DFT results

[HSE] TaWIr3Co3 (space group Amm2), at 20 GPa: calculated band gap = 0.00 eV
[rev-vdW-DF2] C32H30O8S2 (space group P-1), at 1.5 GPa (remark: doubtful): electron effective mass = 3.68 m_e
[r²SCAN] SrPd2AsP3 (space group Imm2), -0.8% biaxial strain in the (010) plane: lattice constant a = 5.641 Å, lattice constant b = 7.047 Å, lattice constant c = 7.065 Å, density = 5.537 g/cm³, mean distance to the nearest neighbour = 2.396 Å, shortest distance from As to its first shell of neighbours = 2.285 Å
[r²SCAN] SrIrO3 (space group Imma, No. 74): density = 8.765 g/cm³, mean distance to the nearest neighbour = 2.101 Å, lattice constant a = 5.528 Å, lattice constant b = 7.902 Å, lattice constant c = 5.688 Å, mean distance from the Ir site to its 6 nearest neighbours = 2.025 Å
[r²SCAN] D019 Mn3Ga, at p = 4 GPa (remark: not the ground state): volume = 13.7 Å³/atom
[TASK] PbZn2O3 (space group Immm, No. 71): electron effective mass = 0.83 m_e
[DFT-LDA] PdAuIn (space group Imma, No. 74) (remark: doubtful: it includes the strain energy of another functional's geometry): formation energy = -0.27 eV/atom
[PET-OMAD-S (machine-learned potential)] LaInCuTeSe2 (space group Pm, No. 6): volume = 27.3 Å³/atom
[GGA-PBEsol] BaLa2Co (space group R-3m, No. 166): density of states within about 0.2 eV of the Fermi level = 0.909 states/eV per atom, mean Fermi velocity = 3.123 10⁵ m/s, shear modulus (Hill average) = 8.80 GPa, Young's modulus (Hill average) = 23.15 GPa, elastic constant C11 = 41.97 GPa, elastic constant C12 = 15.58 GPa
[GGA-PBEsol] La4FeCuCo2Ge8 (space group Cm, No. 8), under biaxial strain of -1.5% in the (001) plane: volume = 18.6 Å³/atom
[GGA-PBEsol] K2SnCl4I2 (space group I4/mmm): calculated smallest direct gap = 1.224 eV
[HISS] C18H4F4N4S4 (space group P-1, No. 2), at p = 4.5 GPa: calculated smallest direct gap = 2.319 eV, hole mass (harmonic mean over directions) = 1.195 m_e